First-principles data

RPBE//rev-vdW-DF2 gives *CH₄ → *CH₃ + *H over Rh(100) an energy of the transition state relative to the gas-phase reactant of 0.87 eV.
RPBE//rev-vdW-DF2 predicts that the reaction AlH3(N(CH3)3)* → AlH3* + N(CH3)3* on Mo(110) precovered with 2.9 (CH3)3CN per nm² (1.75 nm² cell) (remark: only an estimate, as no saddle converged) has an energy of the transition state relative to the gas-phase reactant of 0.18 eV.
RPBE//rev-vdW-DF2 predicts that the dissociation of adsorbed HCOOH into adsorbed COOH and H on Ir(211) with 1.6 preadsorbed Cp ligands per nm² (1.82 nm² cell) (remark: any barrier to entering the layer is left out) has an energy of the transition state relative to the gas-phase reactant of -0.12 eV.
RPBE//rev-vdW-DF2 predicts that HCOOH* → CHOH* + O* on Ru(0001) already carrying 4.9 × 10¹⁴ C₂H₅/cm² (1.02 nm² cell) (remark: the layer has a lower arrangement that the search missed; the barrier may be too high, as the path starts above the reactants' lowest state; the search may have missed a lower arrangement of the layer) has an energy of the transition state relative to the gas-phase reactant of 1.74 eV and an energy of the transition state less that on the clean surface, both relative to the gas of 1.03 eV.
rev-vdW-DF2 gives the reaction SiH2Cl2* → SiHCl2* + H* on Co/Si-terminated CoSi(100) precovered with 3.2 Me-amd per nm² (1.56 nm² cell, Me-amd: N,N'-dimethylacetamidinate) (remark: this method missed its lab check on clean surfaces' barriers; the layer has a lower arrangement that the search missed; any barrier to entering the layer is left out; only an estimate, as no saddle converged; the top lies below the separated reactants or products) an energy of the transition state relative to the gas-phase reactant of -0.49 eV.